Compound	System	Theory	Closest O(ads)–Mo(surf) contact [Å]	Maximum O-H bond length within the adsorbate [Å]
H2O adsorbed on Mo(110) with a precoverage of 3.6 PF3 nm⁻²	1.12 nm² cell	rev-vdW-DF2	2.37	0.99